Computed values

Task: estimate the r²SCAN result for Pr2AlGe6 (praseodymium aluminum germanide) (C2/m, #12).
Answer: 4p orbital population per Ge atom (occupied states) 2.7 and Ge 4p-band center vs. E_F (occupied states) -3.46 eV

Task: estimate the r²SCAN result for the Ti-Fe-Ni-Zn compound TiFeNiZn (F-43m, #216).
Answer: 3d orbital population per Ti atom (occupied states) 3.1, Ti 3d-band center vs. E_F (occupied states) -1.95 eV, 3d orbital population per Fe atom (occupied states) 7.0, Fe 3d-band center vs. E_F (occupied states) -1.82 eV, 3d orbital population per Ni atom (occupied states) 8.8 and Ni 3d-band center vs. E_F (occupied states) -2.26 eV

Q: What does r²SCAN give for TiV2Mo3B4 (Amm2)?
A: The 3d orbital population per Ti atom (occupied states) is 2.9, the Ti 3d-band center vs. E_F (occupied states) is -2.43 eV, the 3d orbital population per V atom (occupied states) is 3.8, the V 3d-band center vs. E_F (occupied states) is -2.24 eV, the 4d orbital population per Mo atom (occupied states) is 5.2 and the Mo 4d-band center vs. E_F (occupied states) is -3.47 eV.

Task: estimate the r²SCAN result for BaInAmO4 (barium indium americium oxide) (P2_1/c, #14).
Answer: 6d orbital population per Am atom (occupied states) 1.2, occupied Am 6d band center relative to the valence band maximum -4.16 eV, 5f orbital population per Am atom (occupied states) 6.2, occupied Am 5f band center relative to the valence band maximum -0.89 eV, 2p orbital population per O atom (occupied states) 5.0 and occupied O 2p band center relative to the valence band maximum -3.56 eV

Q: What does r²SCAN give for Zr3Pd3Sb4 (zirconium palladium antimonide) (I-43d, #220)?
A: The 4d orbital population per Zr atom (occupied states) is 3.0, the occupied Zr 4d band center relative to the valence band maximum is -2.14 eV, the 4d orbital population per Pd atom (occupied states) is 9.2, the occupied Pd 4d band center relative to the valence band maximum is -3.84 eV, the 5s orbital population per Sb atom (occupied states) is 1.6 and the occupied Sb 5s band center relative to the valence band maximum is -9.49 eV.

Q: What does r²SCAN give for the La-Pd-Ag compound La6PdAg5 (Cmmm, #65)?
A: The 5d orbital population per La atom (occupied states) is 2.2, the La 5d-band center vs. E_F (occupied states) is -1.77 eV, the 4f orbital population per La atom (occupied states) is 0.2, the La 4f-band center vs. E_F (occupied states) is -1.58 eV, the 4d orbital population per Pd atom (occupied states) is 9.2 and the Pd 4d-band center vs. E_F (occupied states) is -3.22 eV.

Task: estimate the r²SCAN result for Mn2CoIr (I-4m2).
Answer: 3d orbital population per Mn atom (occupied states) 5.6, Mn 3d-band center vs. E_F (occupied states) -2.97 eV, 3d orbital population per Co atom (occupied states) 7.7, Co 3d-band center vs. E_F (occupied states) -2.56 eV, 5d orbital population per Ir atom (occupied states) 8.1 and Ir 5d-band center vs. E_F (occupied states) -3.31 eV

Task: estimate the r²SCAN result for TlSr2CaCu2O7 (P4/mmm, #123).
Answer: 6s orbital population per Tl atom (occupied states) 1.0, Tl 6s-band center vs. E_F (occupied states) -5.32 eV, 6p orbital population per Tl atom (occupied states) 0.8, Tl 6p-band center vs. E_F (occupied states) -2.60 eV, 3d orbital population per Cu atom (occupied states) 9.1 and Cu 3d-band center vs. E_F (occupied states) -2.94 eV

Task: estimate the r²SCAN result for CsK2CoH6 (cesium potassium cobalt hydride) (R-3, #148).
Answer: 1s orbital population per H atom (occupied states) 1.4 and occupied H 1s band center relative to the valence band maximum -2.50 eV

Task: estimate the r2SCAN+U result for Mg30FeAlO32 (magnesium iron aluminum oxide) (P4/mmm, #123).
Answer: 3d orbital population per Fe atom (occupied states) 6.9, occupied Fe 3d band center relative to the valence band maximum -1.50 eV, 3p orbital population per Al atom (occupied states) 0.7, occupied Al 3p band center relative to the valence band maximum -7.76 eV, 2p orbital population per O atom (occupied states) 5.5 and occupied O 2p band center relative to the valence band maximum -5.97 eV

Task: estimate the r²SCAN result for NiPt3Ga (Cmcm).
Answer: 4p orbital population per Ga atom (occupied states) 2.3 and Ga 4p-band center vs. E_F (occupied states) -4.93 eV

Task: estimate the r²SCAN result for Cs3PO3S (P2_1/m, #11).
Answer: 3p orbital population per S atom (occupied states) 5.0 and occupied S 3p band center relative to the valence band maximum -0.85 eV

Task: estimate the r²SCAN result for the Au-Sn-Bi compound Au3SnBi (P2_1/c, #14).
Answer: 6s orbital population per Bi atom (occupied states) 1.9, Bi 6s-band center vs. E_F (occupied states) -11.05 eV, 6p orbital population per Bi atom (occupied states) 3.3 and Bi 6p-band center vs. E_F (occupied states) -3.45 eV

Task: estimate the r²SCAN result for the Y-Au-Al-Sn compound Y2Au3Al4Sn (P-4m2, #115).
Answer: 5s orbital population per Sn atom (occupied states) 1.2, Sn 5s-band center vs. E_F (occupied states) -8.46 eV, 5p orbital population per Sn atom (occupied states) 2.9 and Sn 5p-band center vs. E_F (occupied states) -4.20 eV

Task: estimate the r²SCAN result for the Ca-Ir-Pt-Ga compound Ca2Ir3PtGa4 (P-4m2, #115).
Answer: 5d orbital population per Ir atom (occupied states) 8.3, Ir 5d-band center vs. E_F (occupied states) -2.53 eV, 5d orbital population per Pt atom (occupied states) 9.0, Pt 5d-band center vs. E_F (occupied states) -3.64 eV, 4s orbital population per Ga atom (occupied states) 1.2 and Ga 4s-band center vs. E_F (occupied states) -7.06 eV

Q: What does r²SCAN give for Ca2ZnWN4 (Pmn21)?
A: The 3d orbital population per Zn atom (occupied states) is 10, the occupied Zn 3d band center relative to the valence band maximum is -5.45 eV, the 5d orbital population per W atom (occupied states) is 3.6, the occupied W 5d band center relative to the valence band maximum is -3.23 eV, the 2p orbital population per N atom (occupied states) is 4.5 and the occupied N 2p band center relative to the valence band maximum is -1.93 eV.

Task: estimate the r²SCAN result for the Ir-In-Ga compound Ir2InGa2 (P4/mbm, #127).
Answer: 4s orbital population per Ga atom (occupied states) 1.0, Ga 4s-band center vs. E_F (occupied states) -7.75 eV, 4p orbital population per Ga atom (occupied states) 2.1 and Ga 4p-band center vs. E_F (occupied states) -4.77 eV

Q: What does r²SCAN give for KLiZn2O3 (P42/mnm)?
A: The 3p orbital population per K atom (occupied states) is 6.0, the occupied K 3p band center relative to the valence band maximum is -12.81 eV, the 3d orbital population per Zn atom (occupied states) is 9.9, the occupied Zn 3d band center relative to the valence band maximum is -4.66 eV, the 2p orbital population per O atom (occupied states) is 5.4 and the occupied O 2p band center relative to the valence band maximum is -2.15 eV.

Task: estimate the r²SCAN result for the Ti-Ta-W compound TiTaW4 (Cmmm, #65).
Answer: 3d orbital population per Ti atom (occupied states) 2.8, Ti 3d-band center vs. E_F (occupied states) -1.57 eV, 5d orbital population per Ta atom (occupied states) 4.0, Ta 5d-band center vs. E_F (occupied states) -2.19 eV, 5d orbital population per W atom (occupied states) 5.0 and W 5d-band center vs. E_F (occupied states) -2.25 eV

Q: What does r²SCAN give for the Sc-Ru-Cu compound Sc2RuCu (P4/mmm, #123)?
A: The 3d orbital population per Sc atom (occupied states) is 1.9, the Sc 3d-band center vs. E_F (occupied states) is -2.06 eV, the 4d orbital population per Ru atom (occupied states) is 7.6, the Ru 4d-band center vs. E_F (occupied states) is -2.12 eV, the 3d orbital population per Cu atom (occupied states) is 9.7 and the Cu 3d-band center vs. E_F (occupied states) is -3.34 eV.

Q: What does r²SCAN give for BiSbO3 (C2/c, #15)?
A: The 5p orbital population per Sb atom (occupied states) is 1.6, the occupied Sb 5p band center relative to the valence band maximum is -3.36 eV, the 2p orbital population per O atom (occupied states) is 5.0 and the occupied O 2p band center relative to the valence band maximum is -2.88 eV.

Q: What does r²SCAN give for LaMgMnGe2 (lanthanum magnesium manganese germanide) (I-4m2, #119)?
A: The 4s orbital population per Ge atom (occupied states) is 1.5, the Ge 4s-band center vs. E_F (occupied states) is -9.02 eV, the 4p orbital population per Ge atom (occupied states) is 3.4 and the Ge 4p-band center vs. E_F (occupied states) is -2.91 eV.

Q: What does r2SCAN+rVV10 give for CaLaY2Te4 (calcium lanthanum yttrium telluride) (P2/m, #10)?
A: The 5d orbital population per La atom (occupied states) is 2.3, the 4f orbital population per La atom (occupied states) is 0.2, the La 4f-band center vs. E_F (occupied states) is -2.07 eV, the 4d orbital population per Y atom (occupied states) is 2.2, the 5s orbital population per Te atom (occupied states) is 1.6 and the Te 5s-band center vs. E_F (occupied states) is -12.67 eV.

Q: What does r2SCAN+U give for Ba4ZnPu3O12 (barium zinc plutonium oxide) (P-1, #2)?
A: The 5f orbital population per Pu atom (occupied states) is 4.8, the occupied Pu 5f band center relative to the valence band maximum is -1.77 eV, the 2p orbital population per O atom (occupied states) is 4.9 and the occupied O 2p band center relative to the valence band maximum is -2.76 eV.

Q: What does r2SCAN+rVV10 give for YCl3 (C2/m)?
A: The 4d orbital population per Y atom (occupied states) is 1.6, the 3p orbital population per Cl atom (occupied states) is 5.4 and the occupied Cl 3p band center relative to the valence band maximum is -1.18 eV.

Q: What does r2SCAN+rVV10 give for K2Ni3Te4 (potassium nickel telluride) (Fmmm, #69)?
A: The 3p orbital population per K atom (occupied states) is 6.0, the occupied K 3p band center relative to the valence band maximum is -15.15 eV, the 3d orbital population per Ni atom (occupied states) is 9.0, the occupied Ni 3d band center relative to the valence band maximum is -1.79 eV, the 5s orbital population per Te atom (occupied states) is 1.8 and the occupied Te 5s band center relative to the valence band maximum is -11.84 eV.

Q: What does r2SCAN+rVV10 give for Na2AgBr3 (sodium silver bromide) (Immm, #71)?
A: The 4d orbital population per Ag atom (occupied states) is 9.9, the occupied Ag 4d band center relative to the valence band maximum is -2.10 eV, the 4p orbital population per Br atom (occupied states) is 5.7 and the occupied Br 4p band center relative to the valence band maximum is -2.34 eV.

Task: estimate the r2SCAN+U result for Cs3Mn2Cl2F5 (I4/mmm).
Answer: 5p orbital population per Cs atom (occupied states) 6.0, occupied Cs 5p band center relative to the valence band maximum -6.03 eV, 3d orbital population per Mn atom (occupied states) 5.1, occupied Mn 3d band center relative to the valence band maximum -1.85 eV, 3p orbital population per Cl atom (occupied states) 5.7 and occupied Cl 3p band center relative to the valence band maximum -1.44 eV

Task: estimate the r²SCAN result for K2Cd(SeO4)2·2H2O (P-1, #2).
Answer: 3p orbital population per K atom (occupied states) 6.0, occupied K 3p band center relative to the valence band maximum -10.62 eV, 4d orbital population per Cd atom (occupied states) 9.9, occupied Cd 4d band center relative to the valence band maximum -5.70 eV, 1s orbital population per H atom (occupied states) 0.4 and occupied H 1s band center relative to the valence band maximum -6.85 eV

Task: estimate the r²SCAN result for Y5Se (Cm).
Answer: 4d orbital population per Y atom (occupied states) 2.0, Y 4d-band center vs. E_F (occupied states) -1.12 eV, 4p orbital population per Se atom (occupied states) 4.6 and Se 4p-band center vs. E_F (occupied states) -4.75 eV

Task: estimate the r²SCAN result for the Nb-Ir-Zn compound NbIrZn2 (Pmmn, #59).
Answer: 4d orbital population per Nb atom (occupied states) 4.6, Nb 4d-band center vs. E_F (occupied states) -2.83 eV, 5d orbital population per Ir atom (occupied states) 8.1, Ir 5d-band center vs. E_F (occupied states) -3.55 eV, 3d orbital population per Zn atom (occupied states) 10 and Zn 3d-band center vs. E_F (occupied states) -7.68 eV

Q: What does r²SCAN give for BaMgPdGa (R3m)?
A: The 5p orbital population per Ba atom (occupied states) is 6.0, the Ba 5p-band center vs. E_F (occupied states) is -14.28 eV, the 4d orbital population per Pd atom (occupied states) is 9.5, the Pd 4d-band center vs. E_F (occupied states) is -3.07 eV, the 4s orbital population per Ga atom (occupied states) is 1.5 and the Ga 4s-band center vs. E_F (occupied states) is -6.26 eV.